Within r2SCAN, a BeS4Zn3(1 1 0) slab (P-43m, cubic) (outermost layer ZnBeS2, subsurface S, from the bulk band edges) is found to have an ionization potential of 6.48 eV.
Within DD-RSH-CAM, magnesium replacing yttrium (MgY) in YPS4 (yttrium thiophosphate) (I41/acd, tetragonal) (Wyck. 8a, frac. coords. 0 0.25 0.38) is found to have a charge-state transition level (+/−) referenced to the VBM of 1.02 eV and a charge-state transition level (+/−) under the CBM of 2.73 eV.
Cl on O's site in FrSc(SeO4)2 (P-3) (site 2d at 1/3 2/3 0.13) was studied in r²SCAN with HSE06 band edges, where its ZPL of the conduction-band-to-defect transition (initial charge state 0) equals 3.14 eV, its lattice reorganization energy λ (e⁻ capture, initial q = 0) equals 1.50 eV, its mean phonon energy Eph for capture of an electron by the 0 charge state equals 60 meV, its classical barrier for electron capture by multiphonon emission at a center of charge 0 equals 0.44 eV, its emission peak energy for radiative electron capture in charge state 0 equals 1.63 eV and its PL band width W(300 K) for electron capture by the 0 state equals 0.78 eV.
a Gd5O12Y3(0 1 1) slab (I212121, orthorhombic) (outermost layer GdO3, subsurface GdY, GdO3 and GdO2, from the bulk band edges) was studied in HSE06, where its ionization potential equals 5.53 eV.
Within r²SCAN+rVV10, Ag2Br8InPb (P2/m, monoclinic) is found to have a volume of 30.2 Å^3/atom.
A germanium antisite on the calcium site (GeCa) in triclinic CaGe2O5 was studied in r²SCAN with HSE06 band edges (remark: further charges may be stable), where its ZPL of the conduction-band-to-defect transition (initial charge state +2) equals 2.52 eV, its lattice reorganization energy λ (e⁻ capture, initial q = +2) equals 1.60 eV, its mean phonon energy Eph for capture of an electron by the +2 charge state equals 47 meV, its S (Huang–Rhys, lower bound) for e⁻ capture at q = +2 equals 33.7, its classical barrier for electron capture by multiphonon emission at a center of charge +2 equals 0.13 eV and its emission peak energy for radiative electron capture in charge state +2 equals 0.92 eV.
Gallium replacing titanium (GaTi) in baddeleyite-type titanium dioxide (P21/c, monoclinic) was studied in r²SCAN with HSE06 band edges, where its no. of unpaired electrons for defect charge +1 equals 0.00, its no. of unpaired electrons for defect charge 0 equals 1 and its no. of unpaired electrons for defect charge -1 equals 0.00.
Within r2SCAN, the (001) surface of Ag2Ga2Se3S (C2) (ending in Se over Ga and, on the other side, ending in Ag over Se) is found to have an averaged surface energy E_surf of 0.39 J/m2 and a half the trace of the mean surface stress tensor (tensile positive) of 0.1 N/m.
A hydrogen–germanium defect pair (H_i–Ge_Si) in diamond cubic silicon was studied in HSE06, where its pairing energy (energy cost of separating the pair) for p-type limit, EF = Ev equals 0.00 eV, its pairing energy (energy cost of separating the pair) for EF = Ev + Eg/2 equals 0.00 eV, its pairing energy (energy cost of separating the pair) for n-type limit, EF = Ec equals 0.13 eV and its pairing energy (energy cost of separating the pair) for neutral defects equals -0.02 eV.
Interstitial C in Al4CO4 (Cmc21) was studied in r²SCAN with HSE06 band edges, where its no. of unpaired electrons for defect charge +2 equals 0.00, its no. of unpaired electrons for defect charge +1 equals 1, its no. of unpaired electrons for defect charge 0 equals 2, its no. of unpaired electrons for defect charge -1 equals 1 and its no. of unpaired electrons for defect charge -2 equals 0.00.
a NiAs-type lanthanum monoiodide(10-11) slab (outermost layer a half-occupied layer of La, subsurface I) was studied in r²SCAN+rVV10, where its WF equals 2.72 eV.
Sb on Se's site in CuAuSe4 (P21/m) (site 4f at 0.1 0.5 0.31, in the growth that favours it most) was studied in r²SCAN with HSE06 band edges, where its E_f(q = 0, EF = E_VBM) equals 1.52 eV and its E_f(q = -1, EF = E_VBM) equals 1.59 eV.
Within HSE06, an AlCsH8N4(0 0 1) slab (P4/n, tetragonal) (outermost layer 4 H, subsurface Cs, from the bulk band edges) is found to have an electron affinity χ of 0.02 eV.
Within HSE06, a calcium monovacancy (VCa) in CaF2 (calcium fluoride) (Fm-3m, cubic) (remark: the host may rearrange around v_Ca(0)) is found to have a μ_spin(q = 0) of 0 μ_B.
Within r2SCAN, a GaNOZn(1 1 0) slab (Pca21, orthorhombic) (outermost layer ZnO, subsurface ZnO, from the bulk band edges) is found to have an ionization potential of 5.96 eV.
The fluorine–vacancy pair moving on the oxygen sublattice in HfO2 (hafnium oxide) (Pca21, orthorhombic) (polar orthorhombic, singly positive) was studied in HSE06 (remark: At the highest saddle the closed shell isn't the lowest electronic state; If the spin changes on the way, to 2 unpaired electrons, the barrier in r2SCAN could be as low as 2.42 eV; If the spin changes on the way, to 2 unpaired electrons, the barrier in HSE06 could be as low as 2.57 eV; In r2SCAN, in the smaller cell, this record's own spin lies at only 1.73 eV at the highest saddle of the path with 2 unpaired electrons), where its energy barrier for migration along [0 0 1] equals 2.88 eV and its energy of the highest-lying transition state in which the impurity atom moves equals 2.83 eV.